Simulation summary

compound, space group, system, method, remark, result
Cu2O, Pn-3m, Zn on Cu's site, DFT-HSE06, -, total spin moment for q = +1 0 μ_B; total spin moment for q = 0 1 μ_B; total spin moment for q = -1 0 μ_B
monoclinic O2Zr, P2_1/c, nearest-neighbor La_Zr–Ca_Zr pair, DFT-HSE06, the host may rearrange around Ca_Zr–La_Zr(0); the host may rearrange around Ca_Zr–La_Zr(-1), acceptor ionization energy (0/−1) 0.76 eV; trap depth E_c − E_t (0/−1) 4.45 eV